Calculated properties

DFT (r2SCAN) run on Cu1 Mo1 Ru1 W1 [#25] finished: mass per unit volume = 12.97 g cm⁻³, mean nearest-neighbor separation = 2.674 angstrom, lattice parameter along the a axis = 2.759 angstrom, b lattice parameter = 4.349 angstrom, lattice parameter c = 4.742 angstrom, average of the 12 shortest interatomic distances from the Cu site = 2.711 angstrom
DFT (r2SCAN) run on ZrBi2Sb [Cmc21] finished: mass per unit volume = 9.653 g cm⁻³, mean nearest-neighbor separation = 3.033 angstrom, lattice parameter along the a axis = 4.088 angstrom, b lattice parameter = 10.81 angstrom, lattice parameter c = 9.827 angstrom, average of the 9 shortest interatomic distances from the Zr site = 3.114 angstrom
hybrid DFT (HSE06) run on Ca1 K2 Se4 Zr1 [#10] finished: mass per unit volume = 3.877 g cm⁻³, mean nearest-neighbor separation = 2.883 angstrom, lattice parameter along the a axis = 7.228 angstrom, b lattice parameter = 4.099 angstrom, lattice parameter c = 7.940 angstrom, β (conventional cell) = 106.9 degrees
DFT (r2SCAN) run on O7 Si2 V1 Zr1 [#5], opposite spins on successive (010) layers finished: mass per unit volume = 4.000 g cm⁻³, mean nearest-neighbor separation = 1.711 angstrom
r²SCAN+D3(BJ) run on Hf2 S1 Se5 Sn1 [#8] finished: mass per unit volume = 6.590 g cm⁻³, mean nearest-neighbor separation = 2.613 angstrom, lattice parameter along the a axis = 14.12 angstrom, b lattice parameter = 3.741 angstrom, lattice parameter c = 8.925 angstrom, β (conventional cell) = 105.2 degrees
DFT (r2SCAN) run on Pd2 Ru1 Si5 Ti1 [#156] finished: mass per unit volume = 5.858 g cm⁻³, mean nearest-neighbor separation = 2.458 angstrom, lattice parameter along the a axis = 3.993 angstrom, lattice parameter c = 10.31 angstrom, average of the 8 shortest interatomic distances from the Pd site = 2.509 angstrom
DFT (r2SCAN) run on CdGeAs2 [Amm2] finished: mass per unit volume = 5.361 g cm⁻³, mean nearest-neighbor separation = 2.484 angstrom, lattice parameter along the a axis = 8.389 angstrom, b lattice parameter = 8.294 angstrom, lattice parameter c = 11.93 angstrom, average of the 4 shortest interatomic distances from the Ge site = 2.513 angstrom; vs experimental value: CdGeAs2 (tetragonal, I-42d): density = 5.614 g/cm³ (single crystal)
DFT (r2SCAN) run on Ba2 O9 Pb1 Ru3 [#166] finished: mass per unit volume = 7.603 g cm⁻³, mean nearest-neighbor separation = 2.159 angstrom, lattice parameter along the a axis = 5.708 angstrom, lattice parameter c = 21.57 angstrom, average of the 12 shortest interatomic distances from the Pb site = 2.878 angstrom
DFT-PBEsol run on Na2 S2 Sr1 [#139] finished: mass per unit volume = 2.921 g cm⁻³, mean nearest-neighbor separation = 2.831 angstrom, lattice parameter along the a axis = 4.015 angstrom, lattice parameter c = 13.95 angstrom, average of the 8 shortest interatomic distances from the Na site = 2.778 angstrom
DFT (r2SCAN) run on Ag1 Cl6 La1 Rb2 [#225], +1.5% biaxial strain parallel to (110) finished: mass per unit volume = 3.199 g cm⁻³, mean nearest-neighbor separation = 2.906 angstrom, shortest Ag–X distance (X in the first shell) = 2.684 angstrom, longest Ag bond length in the first coordination shell = 2.763 angstrom, strain component in the direction normal to (110) = -1.821 %
DFT (r2SCAN) run on Au1 Cu1 Fe2 O4 [#187] finished: mass per unit volume = 7.634 g cm⁻³, mean nearest-neighbor separation = 1.960 angstrom, lattice parameter along the a axis = 3.032 angstrom, lattice parameter c = 11.92 angstrom, average of the 2 shortest interatomic distances from the Au site = 2.056 angstrom
DFT (r2SCAN) run on Li1 O1 P1 V1 [#51] finished: mass per unit volume = 3.271 g cm⁻³, mean nearest-neighbor separation = 2.024 angstrom, lattice parameter along the a axis = 5.456 angstrom, b lattice parameter = 3.128 angstrom, lattice parameter c = 6.238 angstrom, average of the 2 shortest interatomic distances from the V site = 1.891 angstrom